First-principles data

Q: What does HSEsol give for the (010) surface plane of Zr2Ta3Ge4 [No. 14] (6.9 Å film)?
A: The E_vac − EF is 3.73 eV.